- Ba$_{2}$YZrO$_{6}$ [C2/m], ε$_{biax}$ = +0.75% in the (010) plane: MACE-MPA-0 (machine-learned potential) elastic strain energy 1.059 meV/atom, mean in-plane stress σ$_{∥}$ (positive = tensile) 1.361 GPa
- TaW$_{3}$Se$_{8}$ [Imm2]: r2SCAN+D3(BJ) D$_{calc}$ 9.050 g/cm3, ⟨d$_{NN}$⟩ 2.538 Å, a-axis length 3.341 Å, unit-cell parameter b 25.91 Å, unit-cell parameter c 5.784 Å, mean distance between the tantalum site and the 6 closest atoms 2.566 Å
- B$_{7}$N$_{3}$P$_{3}$As [Imm2]: DFT-PBEsol volume per atom 9.2 Å³ per atom
- CaIn2O4 [I4/mmm]: DFT-PBEsol volume per atom 13.0 Å³ per atom
- Ti$_{3}$Ga$_{2}$ [P4/mbm]: vdW-DF3-opt2 (remark: doubtful: it includes the strain energy of another functional's geometry) formation energy -0.41 eV/atom
- rock-salt CaO [Fm-3m]: QSGW calculated band gap 7.54 eV; vs expt.: band gap = 7.09 eV (rock-salt)
- Mn$_{2}$CoGe [P4/mmm]: PBEsol+SOC mean density of states in a window of roughly ±0.2 eV centred on E$_{F}$ 0.836 states/eV per atom, maximum local spin moment 2.203 Bohr magnetons, largest orbital moment magnitude on any atom 0.051 Bohr magnetons
- C$_{3}$H$_{5}$P$_{3}$O$_{8}$ [Cmc2$_{1}$]: r2SCAN+D3(BJ) formation energy -1.18 eV/atom
- CuPtPd$_{4}$Au$_{2}$ [I4/mmm]: DFT-HSE06 mean density of states in a window of roughly ±0.2 eV centred on E$_{F}$ 0.600 states/eV per atom
- CsGeI2Br [Pmmm]: PET-MAD-S 1.6 (machine-learned potential) formation energy -1.11 eV/atom
- CoPt$_{3}$Ni$_{4}$ [C2/m]: EAM (force field) frequency of the lowest Γ-point optical mode (negative values denote imaginary frequencies) 55.45 1/cm
- KLiTlAs [R3m]: PBEsol+D3(BJ) conduction-band effective mass 0.29 m₀
- PbGe14Si [P3m1]: PET-OMat-S (machine-learned potential) G$_{H}$ 34.76 GPa, VRH-averaged elastic modulus E 85.50 GPa, elastic stiffness coefficient c$_{11}$ 100.5 GPa, elastic stiffness coefficient c$_{12}$ 28.31 GPa, elastic stiffness coefficient c$_{13}$ 26.79 GPa, elastic stiffness coefficient c$_{33}$ 110.1 GPa
- Ac2HfN2Te2 [I4/mmm]: DFT-HSE06 volume per atom 23.8 Å³ per atom
- Ba$_{2}$SrSn$_{3}$O$_{9}$ [C2/m], at the lattice parameters of Ba$_{2}$SrTi$_{3}$O$_{9}$: vdW-DF-C09 calculated lowest direct bandgap 2.285 eV
- Co4PdAl5 [P4/mmm]: DFT-PBEsol D$_{calc}$ 6.694 g/cm3, ⟨d$_{NN}$⟩ 2.470 Å, a-axis length 2.809 Å, unit-cell parameter c 15.00 Å, average distance from the Co site to the atoms in its nearest-neighbour shell 2.552 Å